Calculated properties

| formula | case | method | remark | result |
|---|---|---|---|---|
| an extra Cu atom in amorphous ZrO2 | charge +2, mean over cells | r2SCAN meta-GGA | not checked against measurements; a learned potential made the glass | energy barrier to migrate 10 Å from the most stable site 2.74 eV |
| amorphous Si₃N₄ with surface densities of 4.3 NH₂ and 4.3 NH per nm² | reaction [C5H7O2]* + WF6 → F* + [C5H7O2]WF5 at a full inhibitor layer of acetylacetone (enol) (bound by Hacac + NH2* → C5H7O2* + NH3; 3.4 per nm²), in-plane cell area 1.16 nm², pressure of the gas 10 Pa | transition-state theory on rev-vdW-DF2//r²SCAN+rVV10 | not checked against measurements; a higher saddle may lie on the way; an unconfirmed saddle; its edge-sharing tetrahedra may be unusually reactive; its electronic state is in doubt; one patch of a glass that a learned potential made; the slab has a lower form; with estimated vibrations | log₁₀ of the net reaction rate per surface site (s⁻¹) at 250 °C, side reactions ignored -27.4; log₁₀ of the net reaction rate per surface site (s⁻¹) at 400 °C, side reactions ignored -21.1; log₁₀ of the net reaction rate per surface site (s⁻¹) at 550 °C, side reactions ignored -17.0 |
| the reaction SiBr2Cl* → SiBrCl* + Br* on Si-terminated Mo3Si(110) | - | harmonic transition-state theory on RPBE//rev-vdW-DF2 | - | log10 of the rate constant of the forward reaction in s⁻¹ at 200 °C 10.2; log10 of the rate constant of the forward reaction in s⁻¹ at 300 °C 10.7; log10 of the rate constant of the forward reaction in s⁻¹ at 400 °C 11.0; log10(k_rev/s⁻¹) at 300 °C, per site at unit coverages 10.5 |
| W adatom on freestanding pristine 1H-WSe₂ monolayer, biaxially stretched by 6% | - | r²SCAN+rVV10 | this method missed its lab check | E_bind at the most favourable binding site, free-atom reference, positive when bound 6.12 eV; E_TS (through-sheet penetration, free atom = 0) -3.03 eV; adsorption energy at the most stable site relative to bulk W, negative if more stable than the bulk 2.24 eV; E_f of the penetration transition state (μ_W = bulk W) 5.33 eV |
| bond scission of adsorbed CH₂NC that gives CHNC* and H* on nickel (111) | - | harmonic transition-state theory on optB88-vdW//rev-vdW-DF2 | the same calculation in rev-vdW-DF2 missed its lab check on barriers | log10 of the rate constant of the forward reaction in s⁻¹ at 200 °C 4.4; log10 of the rate constant of the forward reaction in s⁻¹ at 300 °C 5.7; log10 of the rate constant of the forward reaction in s⁻¹ at 400 °C 6.6; log10(k_rev/s⁻¹) at 300 °C, per site at unit coverages 8.1 |
| B-substituted wurtzite Al₀.₆₇Sc₀.₃₃N (8.33% cation-site substitution) | (0001) film, equibiaxial strain -1%, one SQS realization (Al₂₈Sc₁₆B₄N₄₈), lowest unconstrained path found for polarization switching in 48 f.u. | DFT-LDA | not checked against measurements | polarization reversal barrier 52.0 meV per formula unit |
| the second transition state in the aqueous cleavage of the B-O bond of B(OH)2-OSi(OH)3 (a cluster model of borosilicate glass) by HF with H3PO4 | 3 further explicit waters, etchant at 1 mol/L, its parts already together, associative path; at this point: H transfer | ωB97M-V/SMD//B3LYP-D4 | - | Wiberg bond index (WBI) for the B-O bond to the departing group 0.59; IAO partial charge of the central B 0.96 e; net atomic charge of the leaving O from IAO population analysis -0.82 e |
| gas-phase dissociative ionization e⁻ + SiH2MeCl → SiHMeCl + H⁺ + 2 e⁻ | - | ωB97M-V//ωB97X-D3(BJ) | not checked against measurements | 0 K thermochemical threshold energy 17.41 eV |